Simulation summary

PBEsol predicts that LuAlSi2O7 (C2/c, #15) has a formation energy of -3.05 eV per atom.
rVV10 gives ReCu2Cl6 (R-3) (remark: not the ground state; doubtful) an electron effective mass of 1.35 electron masses.
PBE gives InGa3N4 (Pm, #6) a lowest optical phonon at the zone centre (negative if imaginary) of 103.0 cm⁻¹.
revTPSS predicts that Sr3SnZr2O9 (Cmmm) (at 12 GPa) has a hole mass (harmonic mean over directions) of 1.118 m_e.
Experiment gives unstrained InN (zincblende, F-43m) a band gap of 0.61 eV (direct). HSEsol predicts that InN (F-43m) (-1.5% biaxial strain in the (001) plane) has a calculated band gap of 0.31 eV.
PET-OMAD-S+D3(BJ) (machine-learned potential) gives Si2GeN4 (P21/m, #11) (+2% [010] uniaxial strain, lateral dimensions fixed) a lowest optical phonon at the zone centre (negative if imaginary) of 130.3 cm⁻¹.
PBE+U predicts that Ca2ReCrO6 (Fm-3m, #225) has a formation energy of -2.60 eV per atom.
SCAN predicts that PdGe (P63/mmc, #194) (initial structure: wurtzite) (remark: doubtful) has a density of states within about 0.2 eV of the Fermi level of 0.575 states/eV per atom and a mean Fermi velocity of 6.601 10⁵ m/s.
PET-OMat-S (machine-learned potential) gives GaSbSeTe2 (Imm2, #44) a volume of 28.1 Å³ per atom.
PBE predicts that a two-dimensional (2D) nanosheet of MoTeSe has a formation energy of -0.40 eV per atom.
LDA gives HfTiGeSi3 (C2, #5) ([001], [010] shear strain component = +4.5%) a mean distance to the nearest neighbour of 2.566 Å, a shortest distance from Si to its first shell of neighbours of 2.541 Å and a longest distance from Si to its first shell of neighbours of 3.373 Å.
HSE06 gives CuGaAsCl (I212121, #24) (remark: doubtful: the step to a band edge, which was taken from another method's bands, may not hold here) a calculated band gap of 1.24 eV.
WC predicts that wurtzite AlAs (P63mc) has a lowest optical phonon at the zone centre (negative if imaginary) of 67.75 cm⁻¹.
HSE06@PBE predicts that cubic perovskite KMgF3 (Pm-3m, #221) has a calculated band gap of 9.19 eV.
rSCAN gives AlB3As4 (P-43m, #215) (-4.5% biaxial strain parallel to (001), zero out-of-plane strain) a hole mass (harmonic mean over directions) of 0.229 m_e.
PET-OMat-S (machine-learned potential) predicts that In2GaAlN4 (Pm, #6) has a formation energy of -0.44 eV per atom.
rev-vdW-DF2 predicts that CdZnSSe (P-6m2) has a volume of 26.5 Å³ per atom.
LDA predicts that Ti2Ag (P63/mmc, #194) has a magnetic moment of 0.00 μB per atom.
TASK gives HgZnSe2 (P63mc, #186) a hole mass (harmonic mean over directions) of 0.226 m_e.
PBEsol gives ScBiAl2O6 (R3, #146) an electron effective mass of 0.58 electron masses.
PET-MAD-S 1.6 (machine-learned potential) gives Nb2Ta3 (I4/mmm, #139) a bulk modulus of 122 GPa.
vdW-DF-cx gives PbHgTe2 (R-3m, #166) (remark: without LO-TO splitting) a highest zone-center phonon of 113 cm⁻¹.
PBEsol predicts that HfTiN2 (C2, #5) (-2.4% biaxial strain parallel to (001)) has a volume of 10.1 Å³ per atom.
PBE gives AgTlTeO3 (Iba2, #45) a hole mass (harmonic mean over directions) of 4.250 m_e.